First-principles data

an O vacancy in amorphous InGaZnO4 (cooled at 270 K/ps), 168-atom sample no. 4 by HSE06 (relaxed in HSE06) (remark: a learned potential made the glass; not checked against measurements; corrected for the glass's own relaxation) => long-range migration enthalpy Em from the ground-state site, q = +2 1.80 eV